formula & space group & case & functional & closest H-Mo contact [angstrom] & closest H-Si contact [angstrom] & off-center displacement of H from the vacancy at the nearest ideal Si site [angstrom] \\
\hline
MoSi₂ (molybdenum disilicide) & I4/mmm, #139 & one H atom captured by the Si monovacancy, 1 Mo and 4 Si around the hydrogen atom & DFT-r2SCAN & 1.76 & 2.26 & 0.89 \\